DFT results

Formula, Case, Method, Remark, Result
HCOOH* → CHOH* + O* on acac-precovered Mo(110) (2.3 acac/nm²), "1.75 nm² cell, acac: acetylacetonate", rev-vdW-DF2, this method missed its lab check on clean surfaces' barriers; the layer has a lower arrangement that the search missed, activation barrier from the adsorbed reactant 0.12 eV; reverse activation barrier from the separately adsorbed products 1.63 eV
the reaction cyclo[CCCH2CHCHCHCHCH]* → cyclo[CCCH2CCHCHCHCH]* + H* on Al/Cu-terminated θ-CuAl2(101), -, r2SCAN+rVV10//rev-vdW-DF2, the same calculation in rev-vdW-DF2 missed its lab check, activation barrier from the adsorbed reactant 1.75 eV
reaction MoH2Cp2* → MoH2(cyclo[CCHCHCHCH])(Cp)* + H* on Si-terminated tetragonal MoSi2(112) precovered with 4.8 I per nm², 1.65 nm² cell, rev-vdW-DF2, "this method missed its lab check on clean surfaces' barriers; the surface itself rearranges; the layer rearranges into a higher form than its reference, and a lower one may exist", "activation barrier from the adsorbed reactant 0.90 eV; energy of the transition state less that on the clean surface, both relative to the gas 0.09 eV"
reaction Ru(chd)(CO)3* → Ru(CO)3* + chd* on Ru(10-15) precovered with 5.9 O per nm², "1.69 nm² cell, chd: 1,3-cyclohexadiene", optB88-vdW//rev-vdW-DF2, "the same calculation in rev-vdW-DF2 missed its lab check on clean surfaces' barriers; a ligand is bound by another atom than usual; the layer rearranges into a higher form than its reference, and a lower one may exist; an adsorbed state may be short-lived; the barrier may be far too high, as the path may not begin at the reactant's lowest pose; the search may have missed a lower arrangement of the layer; DFT didn't follow the whole path", activation barrier from the adsorbed reactant 1.52 eV
dissociation of adsorbed CH₃CH₂I into adsorbed CH₃CHI and H on I-precovered Ir(111) (4.8 I atoms per nm²), 1.03 nm² cell, rev-vdW-DF2, this method missed its lab check on clean surfaces' barriers, "activation barrier from the adsorbed reactant 0.98 eV; energy of the transition state relative to the gas-phase reactant 0.39 eV; energy of the transition state less that on the clean surface, both relative to the gas 0.76 eV"
reaction Rh(hfac)(CO)2* → Rh(CO)2* + hfac* on Rh(211) precovered with 5.6 NH per nm², "1.78 nm² cell, hfac: hexafluoroacetylacetonate", r2SCAN+rVV10//rev-vdW-DF2, the same calculation in rev-vdW-DF2 missed its lab check on clean surfaces' barriers; a lower path may have been missed; the slab's lower magnetic state isn't used; DFT didn't follow the whole path, activation barrier from the adsorbed reactant 1.06 eV; energy of the transition state relative to the gas-phase reactant -2.29 eV
"elementary step AlCl₃* → AlCl₂* + Cl* on IrAl(110) (Al/Ir termination, CH₂CHCH₂ precoverage 2.9 nm⁻²)", 1.02 nm² cell, rev-vdW-DF2, this method missed its lab check on clean surfaces' barriers; the saddle has no imaginary mode on a rigid slab, activation barrier from the adsorbed reactant 0.50 eV; energy of the transition state relative to the gas-phase reactant -1.98 eV
the reaction Sc(acac)3* → Sc(CH3C(O)CHC(CH2)O)(acac)2* + H* on Al/Sc-terminated Al3Sc(111) precovered with 3.4 C2H5 per nm², "2.03 nm² cell, acac: acetylacetonate", r2SCAN+rVV10//rev-vdW-DF2, "the same calculation in rev-vdW-DF2 missed its lab check on clean surfaces' barriers; the layer rearranges into a higher form than its reference, and a lower one may exist", activation barrier from the adsorbed reactant 1.12 eV
cleavage of adsorbed RuO₄ to adsorbed RuO₃ plus adsorbed O on Ru/Si-terminated CsCl-type RuSi(110) precovered to 4.1 N(CH₃)₂ per nm², 0.97 nm² cell, optB88-vdW//rev-vdW-DF2, "the same calculation in rev-vdW-DF2 missed its lab check on clean surfaces' barriers; the surface itself rearranges; the layer rearranges into a higher form than its reference, and a lower one may exist; an adsorbed state may be short-lived; only an estimate, as no saddle converged", activation barrier from the adsorbed reactant 1.45 eV
reaction Al(CH3CH(CH2)CH3)* → Al* + CH3CH(CH2)CH3* on Al/Cu-terminated η2-CuAl(001) (axes b < c < a), -, optB88-vdW//rev-vdW-DF2, "the same calculation in rev-vdW-DF2 missed its lab check; the barrier may be too low, as DFT didn't follow the whole path", activation barrier from the adsorbed reactant 0.46 eV
the reaction NiCp(NO)* → Ni(NO)* + (Cp)* on Ni/Si-terminated NiSi(111) precovered with 5.2 Cl per nm², 1.16 nm² cell, RPBE//rev-vdW-DF2, "the layer rearranges into a higher form than its reference, and a lower one may exist; the saddle has no imaginary mode on a rigid slab; the surface itself rearranges; the search may have missed a lower arrangement of the layer; a lower path may have been missed; DFT didn't follow the whole path; the reactant is unbound in this method, so this means little", activation barrier from the adsorbed reactant 2.04 eV
the reaction Zr(CH3O)(MeCp)2(CH3)* → Zr(cyclo[C(CH2)CHCHCHCH])(CH3O)(MeCp)(CH3)* + H* on Al-terminated D023-ZrAl3(110), -, rev-vdW-DF2, this method missed its lab check, activation barrier from the adsorbed reactant 1.58 eV; energy of the transition state relative to the gas-phase reactant 0.27 eV
reaction Hf(N(CH3)2)3Cp(NH)* → Hf(HN(CH3)2)(N(CH3)2)2CpN* on Hf/N-terminated HfN(100), -, RPBE//rev-vdW-DF2, -, activation barrier from the adsorbed reactant 1.95 eV
reaction SiCl* → Cl* + Si* on Si-terminated tetragonal WSi2(112) precovered with 12.1 O per nm², 1.24 nm² cell, optB88-vdW//rev-vdW-DF2, "the same calculation in rev-vdW-DF2 missed its lab check on clean surfaces' barriers; the surface itself rearranges; the layer rearranges into a higher form than its reference, and a lower one may exist; an adsorbed state may be short-lived; the barrier may be far too high, as the path may not begin at the reactant's lowest pose; the saddle has no imaginary mode on a rigid slab; may include a further rebuilding of the surface", activation barrier from the adsorbed reactant 0.35 eV
the reaction TiF4* → TiF3* + F* on Si-terminated C54-TiSi2(111) precovered with 8.8 CH3 per nm², 1.36 nm² cell, optB88-vdW//rev-vdW-DF2, "the same calculation in rev-vdW-DF2 missed its lab check on clean surfaces' barriers; the surface itself rearranges; the layer rearranges into a higher form than its reference, and a lower one may exist; may include a further rebuilding of the surface; DFT didn't follow the whole path", "activation barrier from the adsorbed reactant 1.42 eV; energy of the transition state relative to the gas-phase reactant 1.02 eV; energy of the transition state less that on the clean surface, both relative to the gas 1.21 eV"
"SiHCl₃* ⟶ SiCl₃* + H* on a 6.3 nm⁻² Cl-precovered, Si-terminated PtSi(011) surface (b < a < c)", 1.58 nm² cell, r2SCAN+rVV10//rev-vdW-DF2, the same calculation in rev-vdW-DF2 missed its lab check on clean surfaces' barriers; the surface itself rearranges, activation barrier from the adsorbed reactant 1.48 eV; energy of the transition state relative to the gas-phase reactant 1.13 eV
the reaction Al(CH2CHCH2)(CH3)2* → Al(CH2CHCH2)(CH3)* + CH3* on Al-terminated NiAl(100), -, RPBE//rev-vdW-DF2, -, activation barrier from the adsorbed reactant 0.41 eV; energy of the transition state relative to the gas-phase reactant -0.98 eV
the reaction CH3CHOH* → CH3CHO* + H* on Ni(111), -, RPBE//rev-vdW-DF2, -, activation barrier from the adsorbed reactant 0.75 eV
Al(CH₃CH(CH₂)CH₃)2(CH₂CHCH₂)* ⟶ Al(CH₃CH(CH₂)CH₃)(CH₂CHCH₂)* + CH₃CH(CH₂)CH₃* over Al-terminated Ni₂Al₃(10-11), -, optB88-vdW//rev-vdW-DF2, "the same calculation in rev-vdW-DF2 missed its lab check; the barrier may be too low, as DFT didn't follow the whole path", activation barrier from the adsorbed reactant 0.36 eV; energy of the transition state relative to the gas-phase reactant -2.17 eV
CH₂N(ads) → HCN(ads) + H(ads) on Ti₅Si₃(0001) with mixed Si/Ti termination, -, rev-vdW-DF2, this method missed its lab check; the program warned about an electronic state, activation barrier from the adsorbed reactant 0.42 eV
SiH₂I₂* → SiH₂I* + I* on Co/Si-terminated CoSi(100) with 1.9 EtCp/nm² preadsorbed, 1.56 nm² cell, RPBE//rev-vdW-DF2, "it may split as it lands; the barrier may be too low, as DFT didn't follow the whole path", activation barrier from the adsorbed reactant 0.79 eV
reaction Co(iPr-dad)2* → Co(CH3CH(CH3)NCHCNCH(CH3)CH3)(iPr-dad)* + H* on Si-terminated CoSi2(111) precovered with 4.0 I per nm², "1.49 nm² cell, iPr-dad: 1,4-diisopropyl-1,4-diazabutadiene", r2SCAN+rVV10//rev-vdW-DF2, the same calculation in rev-vdW-DF2 missed its lab check on clean surfaces' barriers, "activation barrier from the adsorbed reactant 0.69 eV; energy of the transition state relative to the gas-phase reactant -0.24 eV; energy of the transition state less that on the clean surface, both relative to the gas 0.35 eV"
SiCl₂_ads → SiCl_ads + Cl_ads on silicon-terminated Mo₅Si₃(110), -, rev-vdW-DF2, this method missed its lab check, activation barrier from the adsorbed reactant 0.77 eV; energy of the transition state relative to the gas-phase reactant -1.79 eV
reaction Ru(dmbd)(CO)3* → Ru(dmbd)(CO)2* + CO* on Al-terminated RuAl(100) precovered with 22.3 Ru per nm², "1.61 nm² cell, dmbd: 2,3-dimethylbutadiene", RPBE//rev-vdW-DF2, an adsorbed state may be short-lived; it may split as it lands; the search may have missed a lower arrangement of the layer, activation barrier from the adsorbed reactant 0.10 eV